First-principles data

With HSE06, we obtain for Fe_Ti in anatase (titanium dioxide) (charge 0, spin 2, about D2d symmetry, nucleus: Ti with 6 O at 1.89 to 2.01 Å, 3.78 Å from the atom with the most spin, mean of 4 alike) (remark: not checked against measurements; the sign means little, as η is near 1) a ⁴⁷Ti QCC of -6.69 MHz and an asymmetry parameter of the electric-field-gradient (EFG) tensor of 0.93. Calculations on a nearest-neighbor Ti_Si–H_i pair in beta-silicon nitride in P6_3/m (charge 0, spin 1/2, about Cs symmetry, nucleus: Ti with 5 N at 1.91 to 2.54 Å and 1 H at 2.32 Å, part of the defect and with the most spin) with HSE06 (remark: not checked against measurements) yield a ⁴⁷Ti QCC of 51.5 MHz and an asymmetry parameter of the electric-field-gradient (EFG) tensor of 0.47.